First-principles data

At the r2SCAN+rVV10 level, Ca3Ga2Sb4 (Pnnm) shows a mean Bader charge on calcium atoms of 1.41 e, a mean Bader charge on gallium atoms of 0.32 e and a mean Bader charge on antimony atoms of -1.22 e.

At the r2SCAN level, MnSn3 (P-1) shows a N(EF) of 0.48 per eV per atom.

At the r2SCAN level, AuCuO₄Rb₂ (Amm2, orthorhombic) shows an electron effective mass m* of 2.10 m_0.

At the r2SCAN+rVV10 level, BaCl₅Gd (C2/c, monoclinic) shows a fully spin-polarised energy range at the top of the valence band of 0.06 eV and an energy of the other spin channel's band edge above the conduction band minimum of 0.87 eV.